Calculated properties

At the r2SCAN level, the GaN(0001)/Ta₂Ni interface shows an areal energy density of the interface of 0.78 J m⁻².